DFT results

r2SCAN gives an In atom (neighbours O at 2.07, 2.08, 2.14, 2.17, 2.28 and 2.35 Å; nearest metal Zn at 2.90 Å; 3.81 Å from the defect) at interstitial H (charge 0; as H on metal; nearest metals Zn at 1.8 Å, In at 2.2 Å, In at 3.0 Å, Zn at 3.1 Å and Zn at 3.3 Å) in low-density a-InGaZnO<sub>4</sub> model with ρ = 5.53 g·cm⁻³ (remark: a learned potential made the glass; the structure isn't a minimum in HSE06; this method's Ga and In couplings were 30 to 70% too small in two measured radicals; the isotropic part lacks core polarization; this form is never the stable one in HSE06) a ¹¹⁵In Fermi contact hyperfine coupling of -61.0 MHz, a ¹¹⁵In hyperfine coupling tensor principal component (smallest in magnitude) of -59.3 MHz, a ¹¹⁵In HFCC (intermediate-magnitude principal component) of -61.5 MHz and a ¹¹⁵In hyperfine coupling tensor principal component (largest in magnitude) of -62.1 MHz.
HSE06 on r²SCAN geometries gives an In atom (neighbours O at 2.07, 2.10, 2.14 and 2.22 Å; nearest metal Zn at 3.23 Å; 2.11 Å from the defect) at an O vacancy (charge +1; the missing O was bonded to 2 In and 1 Ga; nearest metals Ga at 1.7 Å, In at 2.1 Å, In at 2.4 Å, Ga at 3.4 Å and Zn at 3.5 Å) in amorphous In-Ga-Zn-O (In:Ga:Zn = 3:1:2) (remark: not checked against measurements; a learned potential made the glass; this method's Ga and In couplings were 30 to 70% too small in two measured radicals; the isotropic part lacks core polarization; this form is never the stable one in HSE06) a ¹¹⁵In Fermi contact hyperfine coupling of 917 MHz, a ¹¹⁵In hyperfine coupling tensor principal component (smallest in magnitude) of 888 MHz, a ¹¹⁵In HFCC (intermediate-magnitude principal component) of 891 MHz and a ¹¹⁵In hyperfine coupling tensor principal component (largest in magnitude) of 972 MHz.
HSE06 on r²SCAN geometries gives an In atom (neighbours O at 2.06, 2.09, 2.16, 2.17, 2.27 and 2.29 Å; nearest metal Ga at 2.92 Å; 6.08 Å from the defect) at an O vacancy holding one H (charge 0; as H on metal; the missing O was bonded to 3 Ga; nearest metals Ga at 1.8 Å, Ga at 2.1 Å, Ga at 2.3 Å, Ga at 3.2 Å and Ga at 3.3 Å) in amorphous indium-gallium oxide (1:5 In:Ga) (remark: not checked against measurements; a learned potential made the glass; it may ionize in a larger cell; this method's Ga and In couplings were 30 to 70% too small in two measured radicals; the isotropic part lacks core polarization; this form is never the stable one in HSE06) a ¹¹⁵In Fermi contact hyperfine coupling of 52.8 MHz, a ¹¹⁵In hyperfine coupling tensor principal component (smallest in magnitude) of 51.9 MHz, a ¹¹⁵In HFCC (intermediate-magnitude principal component) of 52.2 MHz and a ¹¹⁵In hyperfine coupling tensor principal component (largest in magnitude) of 54.4 MHz.
HSE06 on r²SCAN geometries gives an In atom (neighbours O at 2.05, 2.05, 2.10, 2.10 and 2.50 Å; nearest metal Ga at 3.00 Å; 3.97 Å from the defect) at an O vacancy (charge +1; the missing O was bonded to 3 In and 1 Ga; nearest metals Ga at 1.5 Å, In at 1.9 Å, In at 2.3 Å, In at 2.9 Å and Ga at 3.7 Å) in amorphous In-Ga-Zn-O (In:Ga:Zn = 3:2:1) (remark: not checked against measurements; a learned potential made the glass; this method's Ga and In couplings were 30 to 70% too small in two measured radicals; the isotropic part lacks core polarization; this form is never the stable one in HSE06) a ¹¹⁵In Fermi contact hyperfine coupling of 85.0 MHz, a ¹¹⁵In hyperfine coupling tensor principal component (smallest in magnitude) of 81.0 MHz, a ¹¹⁵In HFCC (intermediate-magnitude principal component) of 82.0 MHz and a ¹¹⁵In hyperfine coupling tensor principal component (largest in magnitude) of 93.0 MHz.